crystal	symmetry	system	functional	result
Au1 In4 Pt1 Y2	Amm2, orthorhombic	197Au nuclear gamma resonance (NGR) spectrum	r2SCAN	quadrupole splitting (Au) 1.25 mm/s; field gradient Vzz (Au) 11.4 ×10²¹ V/m²; field gradient's asymmetry (Au) 0.44
Au1 Fe2 Pd2	C2/m, monoclinic	197Au nuclear gamma resonance (NGR) spectrum	r2SCAN	quadrupole splitting (Au) 1.27 mm/s; field gradient Vzz (Au) 11.9 ×10²¹ V/m²; field gradient's asymmetry (Au) 0.25
Au2 La3	P4/mbm, tetragonal	197Au nuclear gamma resonance (NGR) spectrum	r2SCAN	quadrupole splitting (Au) 2.55 mm/s; field gradient Vzz (Au) 23.7 ×10²¹ V/m²; field gradient's asymmetry (Au) 0.29
Au1 K2 S4 Ta1	Fddd, orthorhombic	197Au nuclear gamma resonance (NGR) spectrum	r²SCAN+rVV10	quadrupole splitting (Au) -1.52 mm/s; field gradient Vzz (Au) -14.3 ×10²¹ V/m²; field gradient's asymmetry (Au) 0.12
As1 Ir2 La6 Se3	C2/m, monoclinic	193Ir nuclear gamma resonance (NGR) spectrum	r²SCAN+rVV10	quadrupole splitting (Ir) 2.28 mm/s; field gradient Vzz (Ir) 13.2 ×10²¹ V/m²; field gradient's asymmetry (Ir) 0.86
Au1 N4 Na1 O12	P21/c, monoclinic	197Au nuclear gamma resonance (NGR) spectrum	r2SCAN	quadrupole splitting (Au) 0.88 mm/s; field gradient Vzz (Au) 8.11 ×10²¹ V/m²; field gradient's asymmetry (Au) 0.36
Co2 Hf3 Ir1	Cmmm, orthorhombic	193Ir nuclear gamma resonance (NGR) spectrum	r2SCAN	quadrupole splitting (Ir) 2.65 mm/s; field gradient Vzz (Ir) 17.0 ×10²¹ V/m²; field gradient's asymmetry (Ir) 0.20
Ag3Au4Ge	I4/mmm	197Au Mössbauer spectrum	r2SCAN	quadrupole splitting (Au) -0.74 mm/s; field gradient Vzz (Au) -6.16 ×10²¹ V/m²; field gradient's asymmetry (Au) 0.93
Fe6 Ir1 Pt1	P4/mmm, tetragonal	193Ir nuclear gamma resonance (NGR) spectrum	r2SCAN	quadrupole splitting (Ir) 0.95 mm/s; field gradient Vzz (Ir) 6.13 ×10²¹ V/m²; field gradient's asymmetry (Ir) 0.00
Au2 Mg3	P-3m1, trigonal	197Au nuclear gamma resonance (NGR) spectrum	r2SCAN	quadrupole splitting (Au) -0.70 mm/s; field gradient Vzz (Au) -6.61 ×10²¹ V/m²; field gradient's asymmetry (Au) 0.00
Ge4 Ir1 Pd3 Sr2	P-4m2, tetragonal	193Ir nuclear gamma resonance (NGR) spectrum	r2SCAN	quadrupole splitting (Ir) -0.50 mm/s; field gradient Vzz (Ir) -3.27 ×10²¹ V/m²; field gradient's asymmetry (Ir) 0.00
Au1 Ni1 Pt2	R-3m, rhombohedral	197Au nuclear gamma resonance (NGR) spectrum	r2SCAN	quadrupole splitting (Au) 0.53 mm/s; field gradient Vzz (Au) 5.02 ×10²¹ V/m²; field gradient's asymmetry (Au) 0.00